DFT results

Formula  Symmetry  System  Functional  Distance from the F atom to its nearest neighbour, Mg (charge +1) [Å]  Distance from the F atom to its nearest neighbour, Mg (charge -1) [Å]
MgZn7Se8  F-43m  interstitial F, an ordered alloy  DD-RSH-CAM  1.89  1.93